Calculated properties

| Crystal | Case | Method | Remark | Initial-state Ti 2p core-level shift relative to the average line inside the electrode [eV] |
|---|---|---|---|---|
| Ti<sub>3</sub>AlC(001)/amorphous HfO<sub>2</sub>/Ti<sub>3</sub>AlC(001) | model's only Ti atom bonded to three Al and two C in the electrode in a stack | PBEsol on r2SCAN geometries | atoms' shifts narrowly missed their lab check; one small model of the interface; the stack's own moments are left out | -0.17 |
| monoclinic ZrO2(010) between TiN(001) electrodes with 5.5 more O per nm² | model's only Ti atom bonded to four N and three O in the electrode in a stack | PBEsol on r2SCAN geometries | atoms' shifts narrowly missed their lab check; one small model of the interface | 1.30 |